Simulation summary

r2SCAN and r2SCAN+rVV10 run on rhombohedral K₃Ag₃As₂ (R3̄m) finished: highest infrared-active longitudinal optical mode frequency = 252 1/cm
DFT (r2SCAN) run on monoclinic Ca₂Sb₂O₂Se₃ (C2/m) finished: effective LO phonon energy ħω_LO = 23 meV